First-principles data

crystal & space group & case & method & remark & result \\
\hline
Ti4InAlO2 & P-6m2 & +0.8% biaxial strain in the (10-10) plane & CHGNet 0.3.0 (machine-learned potential) & - & strain energy per atom 0.613 meV atom⁻¹; mean in-plane normal stress in the tension-positive convention 0.919 GPa \\
tetragonal Li2VSbO6 & P4/m & - & PET-OMat-S (machine-learned potential) & - & V/N 10.7 Å³ per atom \\
tetragonal Co6Cd2CN & P4/mmm & - & PW91 & - & total magnetic moment per atom 0.58 μB per atom \\
α-germanium monotelluride & - & at 1 gigapascals & HSE06 & - & calculated direct gap E_g,dir 0.942 eV \\
wurtzite silicon carbide & - & (0001) biaxial strain, ε = -1.5% & Vashishta (force field) & - & wavenumber of the lowest-lying optical phonon at the Brillouin zone centre (negative if imaginary) 256.1 1/cm \\
orthorhombic Ga2Al3AsSb4 & Imm2 & - & PBE0 & - & calculated direct gap E_g,dir 1.720 eV \\
tetragonal NiRu & P4/mmm & - & PBEsol & without LO-TO splitting & maximum zone-center phonon frequency (no LO-TO splitting) 242 1/cm \\
orthorhombic ordered PdGe0.5Si0.5 & Pmn21 & - & PW91 & - & formation energy from the elements -0.44 eV atom⁻¹ \\
hexagonal ordered MoS0.5Se1.5 & P-6m2 & - & r2SCAN+rVV10 & - & calculated direct gap E_g,dir 0.703 eV \\
trigonal In2SSe2 & P-3m1 & (0001) biaxial strain, ε = +1% & PET-OMat-S+D3(BJ) (machine-learned potential) & - & V/N 24.7 Å³ per atom \\
monoclinic ordered W0.25Mo0.75 & P2/m & ε_[001] = -1.2%, uniaxial & r²SCAN & - & density of states within about 0.2 eV of the Fermi energy 0.515 states/eV per atom; ⟨v_F⟩ 7.610 10⁵ m/s; σ_uniaxial (tensile > 0) -4.451 GPa \\
sudburyite (palladium antimonide) & P63/mmc & - & LDA & - & density of states within about 0.2 eV of the Fermi energy 0.466 states/eV per atom; ⟨v_F⟩ 7.749 10⁵ m/s \\